compound & case & functional & remark & E$_{seg}$ at the most stable site vs. the same site type in bulk NiAl (negative if bound) [eV] \\
\hline
manganese incorporated on the aluminum sublattice at the Σ5 (210) symmetric tilt grain boundary about [001] in CsCl-type NiAl & areal solute density 1.36 atoms/nm² & RPBE & not checked against measurements & -0.30 \\